Calculated properties

Crystal & System & Method & Remark & Result \\
\hline
H2O on CoSi2(111) with Si termination and an O precoverage of 10.8 per nm² & A = 1.12 nm² & r2SCAN+rVV10//rev-vdW-DF2 & the same calculation in rev-vdW-DF2 missed its lab check on clean surfaces; the surface itself rearranges; the layer rearranges into a lower form than its reference; the layer has a lower arrangement that the search missed; may include a further rebuilding of the surface & energy of adsorption (negative = exothermic) -0.92 eV; change in adsorbate binding energy from the clean surface (positive = weakened, negative = strengthened) -0.46 eV \\
IrH(PF3)4/Ir(111) adsorption system & - & RPBE//rev-vdW-DF2 & the same calculation in rev-vdW-DF2 missed its lab check; some starts fell apart, so it may be short-lived & energy of adsorption (negative = exothermic) 0.45 eV; formation energy referenced to solid Ir and gas-phase HF, PH3 and H2 -5.33 eV \\
acetylacetone (enol) adsorbed on α-quartz SiO2(0001) with 9.7 geminal silanols per nm² & undissociated, 0.70 molecules/nm² & RPA@PBEsol//r2SCAN+rVV10 & the same calculation in CCSD(T)-corrected RPA+rSE missed its lab check & adsorption energy, defined as E(adsorbate/surface) − E(surface) − E(free adsorbate) -0.47 eV \\
PH3/Si(100)-(2×1)-H (one H bonded to each dimer atom) & undissociated, 0.85 molecules/nm² & CCSD(T)-corrected RPA+rSE//r2SCAN+rVV10 & not checked against measurements & adsorption energy, defined as E(adsorbate/surface) − E(surface) − E(free adsorbate) -0.24 eV \\
octafluorocyclobutane adsorbed on a free monolayer of h-BN & coverage 0.74 per nm², intact & ωB97M-V//r2SCAN+rVV10 & not checked against measurements & adsorption energy, defined as E(adsorbate/surface) − E(surface) − E(free adsorbate) -0.35 eV \\
SiMe2(NMe2)2 adsorbed on fluorinated monoclinic ZrO2(-111), with 18.0 F per nm² & undissociated, 0.75 molecules/nm² & ωB97M-V//r2SCAN+rVV10 & not checked against measurements; the surface is metastable, as it has a lower form; a bond of the surface opens & adsorption energy, defined as E(adsorbate/surface) − E(surface) − E(free adsorbate) -1.89 eV \\
SiH3(NMe2) adsorbed on fluorinated wurtzite ZnO(10-10), with 11.9 F per nm² & undissociated, 0.75 molecules/nm² & r2SCAN+rVV10 & not checked against measurements; the surface is metastable, as it has a lower form; at best metastable, as a reacted form is lower in r2SCAN+rVV10; a bond of the surface opens & adsorption energy, defined as E(adsorbate/surface) − E(surface) − E(free adsorbate) -1.34 eV \\
SiH4 on fluorinated TiO2(101) (anatase) carrying 5.2 terminal F and 5.2 bridging F per square nanometre & undissociated, 0.86 molecules/nm² & RPA@PBEsol//r2SCAN+rVV10 & not checked against measurements & adsorption energy, defined as E(adsorbate/surface) − E(surface) − E(free adsorbate) -0.14 eV \\
HNEt2 adsorbed on bare Mo(110) & coverage 0.89 per nm², intact & vdW-DF2 & the same calculation in r2SCAN+rVV10 missed its lab check & adsorption energy, defined as E(adsorbate/surface) − E(surface) − E(free adsorbate) -0.96 eV \\
PCl3 adsorbed on a β-Si3N4(0001) surface terminated with 6.0 NH2 nm⁻² and 6.0 NH nm⁻² & undissociated, 0.67 molecules/nm² & HSE06-D3//r2SCAN+rVV10 & not checked against measurements & adsorption energy, defined as E(adsorbate/surface) − E(surface) − E(free adsorbate) -0.85 eV \\
pyridine adsorbed on bare θ-TaN(0001), ending in Ta & undissociated, 1.12 molecules/nm² & rev-vdW-DF2 & the same calculation in r2SCAN+rVV10 missed its lab check; the surface is metastable, as it has a lower form & adsorption energy, defined as E(adsorbate/surface) − E(surface) − E(free adsorbate) -3.89 eV \\
NH3 on chlorine-terminated monoclinic HfO2(-111) with terminal and bridging Cl densities of 2.3 and 6.9 per nm² & undissociated, 0.76 molecules/nm² & RPBE-D3//r2SCAN+rVV10 & not checked against measurements & adsorption energy, defined as E(adsorbate/surface) − E(surface) − E(free adsorbate) -0.50 eV \\
SiHF3/PtSi(011), Si-terminated, axes b < a < c & - & r2SCAN+rVV10//rev-vdW-DF2 & the same calculation in rev-vdW-DF2 missed its lab check & energy of adsorption (negative = exothermic) -0.27 eV; energy of formation from HF(g), SiH4(g) and H2(g) -4.42 eV \\
Ga(CH3)3* on clean Cu2O(111) & undissociated, 0.81 molecules/nm² & RPBE-D3//r2SCAN+rVV10 & not checked against measurements; partly dissociated, with a bond stretched by over 18%; at best metastable, as a reacted form is lower in r2SCAN+rVV10 & adsorption energy, defined as E(adsorbate/surface) − E(surface) − E(free adsorbate) -1.78 eV \\
pyrrole adsorbed on bare NiAl(110) & coverage 1.08 per nm², intact & r2SCAN+rVV10 & this method missed its lab check & adsorption energy, defined as E(adsorbate/surface) − E(surface) − E(free adsorbate) -0.66 eV \\
OH adsorbed on the fluorinated α-Al2O3(0001) surface with a bridging F density of 15.3 nm⁻² & undissociated, 0.73 molecules/nm² & rev-vdW-DF2//r2SCAN+rVV10 & not checked against measurements & adsorption energy, defined as E(adsorbate/surface) − E(surface) − E(free adsorbate) -0.11 eV \\
SiH2I2 adsorbed on hydroxylated hexagonal La2O3(0001) with 10.0 OH per nm² & undissociated, 0.83 molecules/nm² & HSE06-D3//r2SCAN+rVV10 & not checked against measurements; partly dissociated, with a bond stretched by over 18%; distant slab atoms move, so it may depend on the cell's size; one of several forms of this termination; the surface is metastable, as it has a lower form; at best metastable, as a reacted form is lower in r2SCAN+rVV10; a bond of the surface opens & adsorption energy, defined as E(adsorbate/surface) − E(surface) − E(free adsorbate) -1.78 eV \\
MoF6 adsorbed on the bare (110) facet of W & undissociated, 0.88 molecules/nm² & vdW-DF2 & the same calculation in r2SCAN+rVV10 missed its lab check; partly dissociated, with a bond stretched by over 18%; at best metastable, as a reacted form is lower in r2SCAN+rVV10 & adsorption energy, defined as E(adsorbate/surface) − E(surface) − E(free adsorbate) -2.57 eV \\
Al(acac)Cl2 adsorbed on Al/Co-terminated CoAl(110) & acac: acetylacetonate & RPBE//rev-vdW-DF2 & the same calculation in rev-vdW-DF2 missed its lab check & energy of adsorption (negative = exothermic) 0.28 eV; formation energy relative to Al(s), CH4(g), H2O(g), HCl(g) and H2(g) 2.52 eV \\
TaCl5(ads) on a-InGaZnO4, OH site density 6.9 /nm² & undissociated, 0.86 molecules/nm² & RPBE-D3//r2SCAN+rVV10 & not checked against measurements; one small patch, and a learned potential made the glass; the surface is metastable, as it has a lower form; at best metastable, as a reacted form is lower in r2SCAN+rVV10; a bond of the surface opens & adsorption energy, defined as E(adsorbate/surface) − E(surface) − E(free adsorbate) -2.26 eV \\
TiCl4 adsorbed on GaN(0001), with H on three in four of the top Ga atoms & undissociated, 0.95 molecules/nm² & HSE06-D3//r2SCAN+rVV10 & not checked against measurements; the slab has an unscreened polarization field; a bond of the surface opens & adsorption energy, defined as E(adsorbate/surface) − E(surface) − E(free adsorbate) -2.19 eV \\
SnEt4 adsorbed on bare Cu(111) & undissociated, 0.67 molecules/nm² & rev-vdW-DF2 & the same calculation in r2SCAN+rVV10 missed its lab check & adsorption energy, defined as E(adsorbate/surface) − E(surface) − E(free adsorbate) -0.73 eV \\
SiH3 adsorbed on bare Co(0001) & coverage 1.19 per nm², intact & r2SCAN+rVV10 & this method missed its lab check & adsorption energy, defined as E(adsorbate/surface) − E(surface) − E(free adsorbate) -3.36 eV \\
CF3 adsorbed on Ru(0001), with a full layer of H in fcc hollows & coverage 0.99 per nm², intact & r2SCAN+rVV10 & not checked against measurements; at best metastable, as a reacted form is lower in r2SCAN+rVV10 & adsorption energy, defined as E(adsorbate/surface) − E(surface) − E(free adsorbate) -1.44 eV \\